DFT results

- Sr3Fe3TaSi2O14 (P321): PBE0 computed E_g 4.95 eV
- Lu11Y12PdO24(O2)12 (Cm): r2SCAN meta-GGA computed E_g 0.97 eV
- CuIn2Se3Br (Cm): r2SCAN meta-GGA computed E_g 0.48 eV
- scheelite-type NaCeMo2O8 (I-4): r2SCAN+U computed E_g 0.70 eV
- RaF2 (Fm-3m): HSE06 hybrid DFT computed E_g 7.88 eV
- ZnIn2GeN4 (Pmn2_1): HSE06 hybrid DFT computed E_g 1.71 eV
- Li3Ni5O10 (P1): r2SCAN+U computed E_g 0.67 eV
- Ag16In15NbTe24Se8 (P1): HSE06 hybrid DFT computed E_g 0.71 eV
- NiCoAs2S2 (P21): r2SCAN meta-GGA computed E_g 0.00 eV
- Gd15LuBi16O48 (R3): r2SCAN meta-GGA computed E_g 3.11 eV
- Mg2Sn2As3P (C2): evGW0 computed E_g 1.75 eV
- Cu(C5H3O2N2)(N3) (C2/c): HSE06 hybrid DFT computed E_g 2.96 eV